First-principles data

Formula & System & Theory & Result \\
\hline
BH adlayer on the Rh(100) surface & surface cell area 1.16 nm² & r2SCAN+rVV10//rev-vdW-DF2 & mean formation energy per adsorbate (0.9 per nm², against BH3(g) and H2(g)) -2.75 eV; mean formation energy per adsorbate (2.6 per nm², against BH3(g) and H2(g)) -2.71 eV; mean formation energy per adsorbate (5.2 per nm², against BH3(g) and H2(g)) -2.62 eV; mean formation energy per adsorbate (7.7 per nm², against BH3(g) and H2(g)) -2.52 eV; mean formation energy per adsorbate (10.3 per nm², against BH3(g) and H2(g)) -2.39 eV; mean formation energy per adsorbate (13.8 per nm², against BH3(g) and H2(g)) -2.23 eV \\
CHC adlayer on the Ir(100) surface & surface cell area 1.19 nm² & r2SCAN+rVV10//rev-vdW-DF2 & mean formation energy per adsorbate (0.8 per nm², against CH4(g) and H2(g)) 1.77 eV; mean formation energy per adsorbate (3.4 per nm², against CH4(g) and H2(g)) 1.78 eV; mean formation energy per adsorbate (5.0 per nm², against CH4(g) and H2(g)) 1.91 eV; mean formation energy per adsorbate (6.7 per nm², against CH4(g) and H2(g)) 2.10 eV; mean formation energy per adsorbate (7.6 per nm², against CH4(g) and H2(g)) 2.38 eV; mean formation energy per adsorbate (8.4 per nm², against CH4(g) and H2(g)) 2.69 eV \\